1. NiPtGe2 (space group #26), (010) surface, 6.1 Å slab: DFT-PBE electron work function 4.68 eV